Relaxed structures from a DFT study of these cases:
- N on O's site near the interface of amorphous HfO2 on amorphous InGaZn4O7
- N on O's site with added H near the interface of amorphous HfO2 on amorphous InGaZn4O7

They can include metastable forms and reference structures, such as a clean host or a free molecule. Learned potentials proposed many of the starting structures, and made any amorphous part.

A periodic cell (Ga11HHf40In11NO156Zn44, charge +6), relaxed in r2SCAN:
264
Lattice="11 0 0 0 11 0 0 0 26.5684" pbc="T T T"
O 4.404 8.54 0.21
In 2.377 2.554 0.517
O 10.939 7.036 0.609
O 2.804 6.456 0.742
O 9.704 9.445 0.759
Zn 0.168 10.805 0.777
Zn 7.286 7.102 1.103
O 6.817 9.033 1.114
O 1.359 4.229 1.17
Zn 5.733 1.683 1.291
O 6.165 5.489 1.363
Zn 2.75 8.388 1.371
In 8.135 10.624 1.461
O 4.984 10.904 1.579
O 1.713 9.938 1.657
Zn 4.424 6.018 1.883
O 10.173 0.898 2.074
Zn 10.169 8.048 2.081
Zn 3.202 10.991 2.279
O 8.681 3.777 2.543
Zn 1.703 5.436 2.538
O 2.413 1.871 2.562
O 5.3 3.052 2.562
Zn 5.431 9.151 2.575
O 8.578 7.003 2.748
Zn 6.745 4.262 2.763
O 7.442 1.027 2.885
O 4.164 7.714 2.856
Ga 8.985 2.046 2.963
Zn 0.696 1.382 3.277
O 3.412 5.213 3.487
In 9.203 5.305 3.832
O 0.337 6.091 3.769
In 3.747 3.014 3.885
O 10.183 9.018 3.886
Zn 8.163 8.351 4.11
O 6.659 9.537 4.061
O 3.979 10.637 4.082
Zn 5.938 0.389 4.207
Ga 3.544 6.896 4.448
O 10.063 1.844 4.492
O 2.105 8.268 4.495
O 7.193 4.841 4.649
Ga 0.356 7.775 4.69
Zn 10.218 10.82 4.839
O 1.246 0.307 5.07
Ga 2.631 9.982 5.053
O 5.134 1.954 5.178
Zn 1.034 4.891 5.41
O 2.293 3.263 5.452
Zn 6.481 3.272 5.564
O 10.082 4.679 5.712
O 4.87 7.382 5.745
O 7.747 7.615 5.918
Zn 6.091 8.957 5.897
O 2.529 6.008 6.039
Zn 6.395 6.053 6.065
Zn 9.594 2.773 6.202
Ga 1.57 1.738 6.291
O 10.628 7.602 6.327
O 9.084 10.606 6.331
O 6.179 10.742 6.662
O 5.288 4.443 6.801
Zn 9.083 8.814 6.846
O 2.95 9.481 6.804
Zn 4.792 1.061 6.94
O 7.784 2.399 6.88
Zn 3.378 4.478 6.989
Zn 3.312 7.614 6.951
Ga 7.766 0.527 7.248
O 0.194 2.445 7.206
In 9.456 6.11 7.154
O 2.839 1.123 7.534
O 7.617 5.453 7.81
Ga 2.439 10.407 8.296
O 1.353 7.659 8.395
In 6.491 3.782 8.458
O 5.292 2.008 8.621
H 0.582 5.567 8.615
O 9.043 7.806 8.565
O 2.527 4.052 8.801
O 10.702 5.213 8.817
O 3.272 6.838 8.818
Zn 0.639 3.224 8.899
O 8.136 0.102 9.004
O 6.013 8.339 8.999
O 0.757 10.325 9.031
N 1.963 6.924 9.118
Zn 3.406 2.3 9.252
In 7.228 6.765 9.426
O 3.696 10.056 9.568
In 10.07 9.11 9.823
O 5.587 5.376 9.973
Zn 4.363 8.289 9.986
In 6.803 9.889 10.127
O 10.824 2.082 10.173
O 7.339 3.242 10.366
Zn 8.798 1.318 10.54
Zn 5.872 1.826 10.51
In 3.511 5.153 10.493
Ga 0.739 0.428 10.563
Ga 10.309 6.004 10.556
O 2.408 1.352 10.693
O 8.469 5.959 10.906
O 0.076 7.599 10.9
O 4.351 3.054 11.009
O 10.045 10.753 11.111
O 8.232 8.703 11.187
O 6.9 0.534 11.39
O 3.655 7.238 11.538
Zn 5.946 4.199 11.552
In 3.603 10.795 11.577
Zn 8.61 4.112 11.739
O 10.67 4.668 11.73
O 5.244 9.402 11.687
Zn 1.745 8.095 11.811
O 1.671 10.056 11.888
Zn 10.931 2.741 12.028
O 2.395 4.707 12.216
O 9.078 2.227 12.33
Zn 2.809 2.65 12.28
Zn 8.219 7.21 12.515
Zn 8.873 9.987 12.524
Ga 4.928 7.963 12.79
Zn 0.733 5.546 13.145
Zn 6.314 0.157 13.234
O 1.08 1.786 13.227
O 4.375 0.646 13.346
O 5.248 4.321 13.31
O 6.455 7.144 13.439
O 1.464 7.351 13.562
Zn 0.954 10.848 13.598
O 8.27 4.392 13.681
Zn 3.487 5 13.841
O 9.531 6.785 13.859
O 10.224 9.982 13.892
Ga 8.417 2.549 14.049
O 6.696 1.941 14.062
O 7.448 9.84 14.102
O 3.092 3.005 14.269
Zn 6.562 5.223 14.278
Zn 10.746 8.173 14.338
O 4.403 8.55 14.472
O 0.075 4.418 14.668
Hf 4.966 2.473 14.861
O 2.073 10.087 15.016
Zn 4.008 10.508 14.981
Hf 1.202 2.8 15.086
O 9.478 1.635 15.239
Hf 2.506 7.874 15.339
Hf 9.384 5.392 15.378
O 3.145 5.967 15.452
Hf 8.924 10.502 15.497
Hf 6.659 8.02 15.557
O 7.412 6.111 15.759
O 4.768 0.934 16.147
O 5.223 4.021 16.078
O 0.649 7.753 16.058
O 8.279 3.872 16.222
O 8.504 8.533 16.173
O 0.875 1.356 16.326
O 7.64 0.582 16.623
O 10.474 10.004 16.614
O 2.113 3.589 16.714
O 5.859 9.322 16.85
O 5.409 6.756 16.954
O 3.01 8.912 17.051
Hf 1.468 10.475 17.073
O 9.834 6.116 17.206
Hf 8.878 2.216 17.303
Hf 3.522 4.941 17.269
Hf 6.744 4.844 17.491
Hf 10.267 8.097 17.558
Hf 5.942 0.255 17.745
O 10.359 3.573 18.006
Hf 4.553 8.088 18.159
O 2.289 0.768 18.305
O 10.197 1.019 18.343
Hf 1.1 2.366 18.331
O 7.365 3.016 18.385
O 3.079 6.502 18.5
O 5.023 4.457 18.567
O 0.656 9.323 18.606
O 7.75 5.989 18.838
O 8.897 8.747 18.997
O 4.858 9.993 18.965
O 7.525 0.428 19.116
O 2.463 3.942 19.096
O 5.185 1.611 19.239
Hf 9.701 5.204 19.201
O 0.277 6.871 19.333
Hf 9.342 10.744 19.672
O 5.644 7.528 19.852
Hf 4.237 3.298 20.094
Hf 1.854 5.672 20.192
O 0.73 1.937 20.331
Hf 7.718 7.692 20.295
Hf 7.287 2.119 20.44
O 8.771 3.726 20.42
O 0.156 4.565 20.503
Hf 1.109 8.807 20.469
Hf 4.408 0.055 20.579
O 2.482 10.304 20.648
O 9.07 1.258 20.979
O 9.021 6.407 21.032
O 2.633 7.525 21.046
O 10.905 10.361 21.036
O 5.946 3.561 21.117
O 3.389 1.75 21.163
O 3.439 4.845 21.345
Hf 10.281 2.886 21.439
O 8.375 9.591 21.367
O 6.204 0.582 21.479
Hf 4.722 7.438 21.72
Hf 1.595 0.786 21.777
O 4.788 9.489 21.882
O 10.977 7.945 22.083
O 6.771 7.985 22.194
O 1.263 5.764 22.428
O 1.358 2.94 22.654
O 5.711 5.948 22.713
Hf 10.021 6.074 22.746
Hf 6.668 10.033 22.676
O 7.632 2.494 22.789
Hf 9.99 9.868 22.877
Hf 6.407 4.099 23.043
O 1.49 9.65 22.984
O 10.883 0.953 23.075
O 10.147 3.985 23.146
Hf 2.636 4.337 23.197
Hf 1.673 7.612 23.366
O 3.718 7.524 23.491
O 2.662 0.791 23.594
O 4.521 3.424 23.558
O 8.141 5.422 23.639
O 8.985 8.009 23.714
O 8.31 10.761 23.726
Hf 7.042 7.106 24.147
O 5.742 0.57 24.274
Hf 0.283 2.469 24.496
Hf 7.693 1.485 24.584
Hf 4.112 1.712 24.609
O 0.052 6.747 24.555
O 6.152 8.944 24.587
O 2.462 5.714 24.78
O 10.739 9.753 24.857
Hf 1.82 10.397 24.873
O 2.264 3.081 25.016
Zn 8.919 4.115 24.972
O 6.929 3.453 25.103
O 9.427 2.072 25.232
O 5.567 6.1 25.337
O 2.127 8.432 25.281
Hf 3.87 7.128 25.488
O 10.768 4.202 25.618
Hf 9.873 8.079 25.646
O 3.64 10.979 25.778
O 1.025 1.033 26.046
O 8.148 7.104 25.959
Hf 5.495 10.136 26.148
Hf 0.984 5.603 26.225
Zn 5.733 4.356 26.319
O 7.045 0.654 26.531
O 4.48 2.643 26.487

A periodic cell (Ga11HHf40In11NO156Zn44, charge +6), relaxed in r2SCAN:
264
Lattice="11 0 0 0 11 0 0 0 26.5684" pbc="T T T"
O 4.398 8.54 0.198
In 2.355 2.562 0.511
O 10.932 7.045 0.613
O 2.796 6.465 0.767
O 9.709 9.459 0.773
Zn 0.175 10.811 0.776
Zn 7.319 7.119 1.121
O 6.822 9.038 1.091
Zn 5.754 1.713 1.232
O 1.35 4.239 1.176
O 6.202 5.509 1.355
Zn 2.76 8.409 1.374
In 8.129 10.632 1.455
O 5.013 10.931 1.551
O 1.727 9.959 1.673
Zn 4.47 6.053 1.874
O 10.256 0.948 2.064
Zn 10.199 8.08 2.098
Zn 3.233 0.023 2.242
O 5.363 3.096 2.502
Zn 1.747 5.498 2.495
O 2.454 1.894 2.555
O 8.77 3.811 2.575
Zn 5.448 9.184 2.563
Zn 6.832 4.282 2.733
O 7.5 1.088 2.831
O 8.62 7.041 2.77
O 4.185 7.748 2.844
Ga 9.064 2.068 2.953
Zn 0.753 1.332 3.295
O 3.448 5.244 3.464
In 3.804 3.069 3.828
O 0.386 6.145 3.759
In 9.282 5.345 3.869
O 10.21 9.079 3.928
O 6.706 9.635 3.999
O 4.034 10.698 4.046
Zn 5.989 0.479 4.117
Zn 8.182 8.404 4.101
Ga 3.583 6.929 4.441
O 10.088 1.803 4.516
O 2.133 8.308 4.494
O 7.275 4.929 4.613
Ga 0.384 7.819 4.703
Zn 10.24 10.834 4.949
Ga 2.702 10.01 5.013
O 1.317 0.328 5.093
O 5.246 2.055 5.099
O 2.361 3.306 5.425
Zn 1.127 4.94 5.371
Zn 6.59 3.365 5.524
O 10.207 4.66 5.73
O 4.917 7.441 5.706
Zn 6.086 9.068 5.843
O 7.687 7.801 5.91
O 2.604 6.052 6.008
Zn 6.504 6.159 6.032
Zn 9.719 2.768 6.216
Ga 1.687 1.788 6.272
O 10.614 7.592 6.314
O 9.261 10.651 6.583
O 6.258 10.831 6.646
O 3.115 9.501 6.745
O 5.391 4.53 6.751
Zn 4.973 1.255 6.881
O 7.877 2.453 6.872
Zn 9.083 8.785 6.871
Zn 3.484 4.543 6.964
Zn 3.401 7.623 6.961
Ga 7.819 0.581 7.297
O 0.274 2.282 7.282
In 9.741 6.023 7.329
O 3.048 1.226 7.453
O 7.738 5.537 7.723
H 0.428 0.187 8.195
Ga 2.8 10.52 8.197
In 6.64 3.868 8.388
O 1.339 7.755 8.439
O 5.401 2.168 8.595
O 9.089 7.836 8.613
O 2.609 4.076 8.727
Zn 0.658 3.423 8.843
O 3.266 6.89 8.802
O 1.001 10.641 8.767
O 10.679 5.117 8.919
O 7.96 0.347 9.133
N 1.941 7.017 9.146
O 6.082 8.414 9.057
Zn 3.529 2.388 9.233
In 7.268 6.799 9.348
O 3.765 10.016 9.604
O 5.683 5.407 9.915
Zn 4.418 8.226 10.041
In 9.96 8.913 10.105
Zn 9.019 1.609 10.187
O 10.965 2.156 10.172
In 6.738 9.994 10.229
O 7.639 3.244 10.269
In 3.383 5.183 10.436
Ga 0.95 0.488 10.548
Zn 6.016 2.123 10.509
Ga 10.341 5.883 10.534
O 2.586 1.385 10.686
O 10.272 10.771 10.796
O 4.342 3.256 10.978
O 8.481 6.205 10.955
O 0.106 7.473 11.03
O 5.972 0.519 11.398
O 8.264 9.1 11.446
O 3.625 7.103 11.544
Zn 5.771 4.516 11.6
In 3.814 10.837 11.613
Zn 8.443 4.339 11.714
O 5.214 9.176 11.737
O 10.465 4.576 11.822
Zn 1.799 8.097 11.844
O 1.783 10.076 11.82
Zn 10.746 2.679 12.078
Zn 2.737 2.699 12.221
O 2.252 4.695 12.196
O 8.967 1.68 12.329
Zn 9.13 10.701 12.386
Zn 8.189 7.466 12.6
Ga 4.872 7.803 12.861
O 0.994 1.732 13.181
Zn 0.612 5.542 13.158
Zn 6.228 0.013 13.331
O 5.179 4.337 13.346
O 6.441 7.038 13.458
O 4.276 0.507 13.565
O 8.215 4.227 13.613
O 1.418 7.339 13.573
Zn 1.01 10.786 13.581
Zn 3.385 4.95 13.827
O 10.169 9.992 13.833
O 9.48 6.739 13.878
Ga 8.324 2.41 13.98
O 6.598 1.844 14.053
O 3.044 2.945 14.208
Zn 6.539 5.12 14.338
Zn 10.685 8.17 14.304
O 7.213 9.692 14.309
O 4.336 8.394 14.534
O 0.025 4.36 14.68
Hf 4.872 2.337 14.891
O 2.005 9.992 15.038
Hf 1.168 2.748 15.059
Zn 3.974 10.348 15.143
O 9.38 1.546 15.2
Hf 9.349 5.344 15.408
Hf 2.422 7.783 15.382
O 3.048 5.874 15.461
Hf 8.825 10.406 15.465
Hf 6.6 7.972 15.566
O 7.378 6.044 15.774
O 0.55 7.677 16.047
O 5.18 3.93 16.077
O 4.715 0.875 16.245
O 8.243 3.813 16.198
O 8.458 8.444 16.211
O 0.801 1.306 16.287
O 7.61 0.498 16.65
O 10.398 9.938 16.57
O 2.108 3.492 16.692
O 5.772 9.242 16.877
O 5.335 6.656 16.978
O 2.934 8.864 17.081
Hf 1.373 10.432 17.066
O 9.797 6.05 17.222
Hf 8.85 2.149 17.265
Hf 3.499 4.867 17.266
Hf 6.706 4.774 17.495
Hf 10.182 8.054 17.546
Hf 5.917 0.183 17.789
O 10.322 3.518 17.992
Hf 4.498 8.018 18.174
O 2.224 0.718 18.28
O 10.169 0.964 18.324
Hf 1.063 2.325 18.322
O 7.348 2.943 18.372
O 3.028 6.435 18.493
O 4.996 4.386 18.573
O 0.53 9.317 18.616
O 7.711 5.924 18.845
O 8.829 8.697 19
O 4.822 9.924 18.999
O 7.497 0.357 19.146
O 2.436 3.887 19.083
Hf 9.667 5.143 19.209
O 5.164 1.55 19.261
O 0.259 6.842 19.347
Hf 9.332 10.688 19.664
O 5.605 7.464 19.858
Hf 4.207 3.247 20.102
Hf 1.829 5.63 20.179
O 0.701 1.894 20.326
Hf 7.68 7.631 20.295
Hf 7.266 2.064 20.438
O 8.746 3.677 20.417
O 0.136 4.516 20.494
Hf 1.069 8.755 20.452
Hf 4.381 0.002 20.601
O 2.449 10.256 20.639
O 9.054 1.211 20.967
O 9.001 6.359 21.031
O 2.612 7.488 21.031
O 10.884 10.321 21.042
O 5.925 3.517 21.111
O 3.357 1.7 21.164
O 3.411 4.803 21.338
Hf 10.258 2.84 21.443
O 8.36 9.547 21.377
O 6.18 0.544 21.498
Hf 4.694 7.399 21.727
Hf 1.567 0.742 21.77
O 4.767 9.446 21.903
O 10.955 7.917 22.082
O 6.748 7.938 22.191
O 1.237 5.739 22.434
O 1.339 2.919 22.648
O 5.679 5.912 22.725
Hf 10.001 6.045 22.747
Hf 6.662 9.989 22.673
O 7.626 2.47 22.778
Hf 9.966 9.838 22.875
Hf 6.386 4.067 23.03
O 1.466 9.627 22.99
O 10.854 0.942 23.061
O 10.127 3.96 23.143
Hf 2.612 4.316 23.198
Hf 1.646 7.592 23.369
O 4.499 3.395 23.544
O 3.688 7.493 23.495
O 2.639 0.766 23.589
O 8.122 5.399 23.636
O 8.966 7.992 23.717
O 8.292 10.736 23.725
Hf 7.026 7.078 24.155
O 5.723 0.552 24.284
Hf 0.265 2.45 24.487
Hf 7.682 1.464 24.57
Hf 4.088 1.693 24.604
O 0.028 6.735 24.559
O 6.146 8.923 24.578
O 2.441 5.692 24.797
O 10.719 9.743 24.858
Hf 1.805 10.38 24.874
O 2.245 3.063 25.006
Zn 8.9 4.093 24.969
O 6.909 3.435 25.095
O 9.411 2.057 25.23
O 5.544 6.092 25.346
O 2.104 8.414 25.286
Hf 3.846 7.117 25.494
O 10.751 4.189 25.615
Hf 9.86 8.073 25.651
O 3.624 10.962 25.777
O 1.017 1.024 26.033
O 8.141 7.086 25.96
Hf 5.493 10.133 26.129
Hf 0.957 5.594 26.227
Zn 5.729 4.355 26.321
O 7.05 0.649 26.511
O 4.458 2.644 26.47

A periodic cell (Ga11HHf40In11NO156Zn44, charge +6), relaxed in r2SCAN:
264
Lattice="11 0 0 0 11 0 0 0 26.5684" pbc="T T T"
O 4.39 8.545 0.223
In 2.343 2.559 0.509
O 10.947 7.049 0.609
O 2.79 6.467 0.76
O 9.703 9.456 0.771
Zn 0.165 10.812 0.781
Zn 7.316 7.104 1.108
O 6.818 9.03 1.08
Zn 5.738 1.714 1.216
O 1.349 4.238 1.179
Zn 2.707 8.404 1.323
O 6.172 5.51 1.367
In 8.124 10.627 1.454
O 5.014 10.926 1.586
O 1.697 9.943 1.724
Zn 4.44 6.068 1.87
O 10.225 0.935 2.075
Zn 10.205 8.069 2.087
Zn 3.22 0.012 2.22
O 5.35 3.053 2.533
Zn 1.727 5.484 2.51
Zn 5.433 9.132 2.529
O 2.428 1.875 2.559
O 8.736 3.808 2.574
Zn 6.793 4.274 2.738
O 8.614 7.032 2.753
O 7.494 1.065 2.851
O 4.119 7.75 2.873
Ga 9.04 2.07 2.959
Zn 0.722 1.374 3.295
O 3.44 5.222 3.464
In 3.775 3.046 3.838
O 0.387 6.141 3.778
In 9.237 5.346 3.87
O 10.225 9.057 3.898
O 6.691 9.603 3.972
Zn 5.944 0.461 4.052
Zn 8.21 8.405 4.093
O 4 10.698 4.059
O 10.094 1.827 4.513
Ga 3.576 6.883 4.455
O 7.223 4.906 4.616
Ga 0.359 7.8 4.723
O 2.133 8.291 4.707
Zn 10.193 10.832 4.902
Ga 2.649 10.027 4.973
O 1.263 0.283 5.141
O 5.205 2.008 5.111
O 2.336 3.255 5.432
Zn 1.072 4.88 5.404
Zn 6.542 3.339 5.524
O 10.133 4.683 5.721
O 4.899 7.41 5.73
Zn 6.164 8.992 5.785
O 7.713 7.717 5.885
O 2.584 5.981 6.011
Zn 6.489 6.105 6.072
Zn 9.632 2.776 6.224
Ga 1.603 1.761 6.308
O 10.591 7.622 6.332
O 8.979 10.586 6.333
O 6.038 10.714 6.709
O 7.789 2.408 6.841
O 5.354 4.473 6.779
O 3.316 9.564 6.824
Zn 4.866 1.274 6.887
Zn 9.057 8.794 6.909
H 4.256 9.864 6.894
Zn 3.449 4.478 6.984
Zn 3.382 7.517 6.965
Ga 7.67 0.531 7.228
O 0.239 2.456 7.235
In 9.668 6.062 7.318
O 2.932 1.159 7.496
O 7.69 5.495 7.768
In 6.564 3.824 8.448
O 1.422 7.685 8.356
Ga 2.574 10.512 8.361
O 5.349 2.087 8.619
O 9.081 7.867 8.638
Zn 0.639 3.549 8.806
O 2.636 4.079 8.778
O 3.326 6.873 8.836
O 0.839 10.381 8.812
O 10.678 5.216 8.883
O 7.955 0.298 9.017
N 2.005 6.992 9.134
O 6.09 8.344 9.087
Zn 3.458 2.35 9.262
In 7.281 6.742 9.419
O 3.831 10.08 9.568
O 5.643 5.305 9.957
In 10.191 9.022 9.977
Ga 0.682 0.688 10.146
O 10.767 2.314 10.055
Zn 4.429 8.284 10.053
In 6.885 9.892 10.216
Zn 8.807 1.57 10.297
O 7.463 3.238 10.391
Zn 5.913 1.794 10.496
In 3.529 5.152 10.494
Ga 10.362 5.926 10.525
O 2.378 1.324 10.587
O 10.196 10.879 10.817
O 4.36 2.995 11.034
O 8.5 6.112 10.969
O 0.148 7.498 10.982
O 8.413 8.999 11.375
O 6.835 0.519 11.481
Zn 5.927 4.159 11.567
O 3.725 7.152 11.554
In 3.569 10.772 11.594
Zn 8.57 4.266 11.749
O 5.24 9.367 11.728
O 10.573 4.6 11.793
Zn 1.844 7.977 11.856
O 1.76 9.89 11.943
Zn 10.851 2.673 12.028
O 2.365 4.68 12.189
Zn 2.772 2.632 12.272
O 9.099 1.813 12.385
Zn 9.04 10.713 12.365
Zn 8.281 7.454 12.56
Ga 4.945 7.928 12.831
O 1.081 1.762 13.188
Zn 0.665 5.511 13.168
Zn 6.254 0.032 13.289
O 5.242 4.301 13.322
O 4.322 0.616 13.362
O 6.488 7.123 13.422
Zn 0.961 10.79 13.515
O 8.267 4.272 13.645
O 1.427 7.279 13.594
Zn 3.462 4.969 13.833
O 10.132 10.028 13.82
O 9.514 6.76 13.885
Ga 8.38 2.449 14.011
O 6.66 1.862 14.072
Zn 6.585 5.224 14.229
O 3.082 2.985 14.262
Zn 10.711 8.204 14.283
O 7.223 9.731 14.341
O 4.358 8.496 14.494
O 0.042 4.367 14.689
Hf 4.942 2.418 14.873
O 2.018 10.052 15.015
Zn 3.95 10.463 14.979
Hf 1.198 2.771 15.079
O 9.42 1.587 15.249
Hf 9.366 5.371 15.404
Hf 2.462 7.828 15.352
O 3.108 5.923 15.453
Hf 8.856 10.453 15.478
Hf 6.655 8.029 15.56
O 7.385 6.081 15.744
O 0.591 7.746 16.036
O 5.195 3.958 16.095
O 4.741 0.868 16.152
O 8.255 3.859 16.23
O 8.508 8.476 16.209
O 0.834 1.34 16.32
O 10.43 9.988 16.583
O 7.618 0.537 16.658
O 2.1 3.552 16.715
O 5.844 9.236 16.928
O 5.342 6.649 16.996
O 2.966 8.873 17.063
Hf 1.418 10.45 17.058
O 9.826 6.085 17.217
Hf 8.853 2.185 17.285
Hf 3.512 4.916 17.272
Hf 6.706 4.819 17.477
Hf 10.222 8.084 17.538
Hf 5.911 0.201 17.761
O 10.331 3.548 18.026
Hf 4.515 8.039 18.168
O 2.246 0.737 18.298
O 10.162 0.994 18.342
Hf 1.074 2.342 18.323
O 7.339 2.97 18.383
O 3.033 6.46 18.518
O 4.997 4.41 18.58
O 0.589 9.322 18.603
O 7.725 5.962 18.835
O 8.866 8.718 19.006
O 4.8 9.955 18.982
O 7.479 0.364 19.145
O 2.426 3.908 19.11
O 5.157 1.573 19.248
Hf 9.669 5.175 19.206
O 0.266 6.858 19.355
Hf 9.319 10.714 19.663
O 5.612 7.492 19.863
Hf 4.207 3.268 20.096
Hf 1.828 5.649 20.192
O 0.694 1.919 20.333
Hf 7.688 7.66 20.287
Hf 7.256 2.087 20.421
O 8.735 3.702 20.425
O 0.111 4.563 20.539
Hf 1.073 8.774 20.452
Hf 4.377 0.025 20.589
O 2.449 10.275 20.651
O 9.039 1.231 20.971
O 8.991 6.384 21.037
O 10.877 10.334 21.037
O 5.92 3.528 21.121
O 2.606 7.505 21.057
O 3.356 1.721 21.164
O 3.422 4.827 21.349
Hf 10.244 2.857 21.439
O 8.352 9.569 21.378
O 6.172 0.566 21.498
Hf 4.698 7.414 21.725
Hf 1.566 0.765 21.767
O 4.768 9.462 21.892
O 10.955 7.922 22.084
O 6.749 7.957 22.194
O 1.247 5.747 22.448
O 1.345 2.928 22.652
O 5.684 5.928 22.736
Hf 10.015 6.04 22.728
Hf 6.654 10.009 22.668
O 7.629 2.482 22.794
Hf 9.963 9.848 22.872
Hf 6.389 4.078 23.032
O 1.457 9.636 22.992
O 10.858 0.945 23.072
O 10.131 3.953 23.159
Hf 2.621 4.324 23.197
Hf 1.651 7.603 23.365
O 3.695 7.522 23.499
O 2.644 0.772 23.591
O 4.505 3.405 23.56
O 8.13 5.407 23.632
O 8.966 8.008 23.72
O 8.287 10.743 23.731
Hf 7.035 7.088 24.144
O 5.72 0.556 24.293
Hf 0.256 2.467 24.483
Hf 7.683 1.474 24.573
Hf 4.087 1.699 24.607
O 0.033 6.738 24.555
O 6.129 8.924 24.588
O 2.458 5.703 24.798
O 10.717 9.753 24.862
Hf 1.795 10.392 24.869
O 2.237 3.071 25.012
Zn 8.895 4.108 24.98
O 6.911 3.446 25.107
O 9.41 2.059 25.241
O 2.107 8.431 25.296
O 5.553 6.105 25.354
Hf 3.859 7.13 25.485
O 10.744 4.198 25.628
Hf 9.863 8.075 25.643
O 3.619 10.972 25.796
O 1.014 1.025 26.049
O 8.149 7.082 25.957
Hf 5.49 10.134 26.128
Hf 0.965 5.596 26.22
Zn 5.72 4.366 26.316
O 7.035 0.653 26.523
O 4.449 2.654 26.479
